Computed values

At the PBEsol+D3 level, CdIn4Se7 in C2/c (remark: doubtful: the gap is so narrow that the bands may be crossed or inverted) shows a computed band gap of 0.13 eV.
According to GGA-PBEsol, Co₂FeRh in Pnma has a computed band gap of 0.00 eV.
According to CHGNet 0.3.0 (machine-learned potential), Np in P4/nmm (biaxially strained by +2% in the (001) plane) (remark: doubtful: it relaxed to a cell whose proportions differ from the given one's by over 8%) has an energy relative to the unstrained structure of 6.029 meV per atom and a direction-averaged in-plane stress σip (positive for tension) of 2.182 GPa.
Experimentally, Co (P63/mmc) has a bulk modulus of 199 GPa. According to r²SCAN, Co in R-3m has an incompressibility of 219 GPa.
At the vdW-DF-cx level, C₁₆H₁₄IN₃Se₂ in P1 shows an electron effective mass of 4.23 m_0.
At the GGA-PBEsol level, LaMoO₄ in I4₁/amd shows a calculated density of 5.200 g/cm^3, an average distance from each atom to its closest neighbor of 1.927 angstrom, an a of 7.500 angstrom, a cell length c of 6.787 angstrom and an average La-site bond length (8 nearest neighbors) of 2.500 angstrom.
At the PET-OMat-S (machine-learned potential) level, MnIrPt6 in I4/mmm (-1.2% biaxial strain in the (001) plane) shows an energy relative to the unstrained structure of 3.027 meV per atom and a direction-averaged in-plane stress σip (positive for tension) of -2.732 GPa.
At the HSE level, CdPbSe₂ in C2/m (fixed PbHgSe₂ cell) shows a computed band gap of 0.67 eV.
According to HSEsol, Fe5Al3 in Im-3m (+2% biaxial strain in the (001) plane) has a magnetic moment of 1.61 μ_B/atom.
At the DFT-LDA level, Fe₇Pd₅Pt₂ in P4/mmm (fixed Fe₇Pt₂Ni₅ cell) shows a computed band gap of 0.00 eV.
According to HSE, Cd₅Cu in P4/mmm has a computed band gap of 0.00 eV.
At the PET-MAD-S 1.6 (machine-learned potential) level, C₄MgN₈Sn₃ in R3̄m (fixed MgZn₃C₄N₈ cell) shows an elastic stiffness constant C11 of 33.12 GPa, an elastic stiffness constant C12 of 176.6 GPa, an elastic stiffness constant C13 of 189.8 GPa, an elastic stiffness constant C33 of 455.4 GPa and an elastic stiffness constant C44 of -3.33 GPa.